Simulation summary

crystal	space group	case	method	result
rhombohedral ordered MgSe₀.₂₅Te₀.₇₅	R3m	As_Se defect, 1 out of 4	AM05	theoretical widest DOS gap near the Fermi level EF 1.930 eV; theoretical occupied-unoccupied gap 0.000 eV
orthorhombic MnCoB₂	Pmc2₁	neutral Mn_Co defect, vs. pure elements, 32 atoms/cell	PET-OMat-S (machine-learned potential)	formation energy E_f -0.5 eV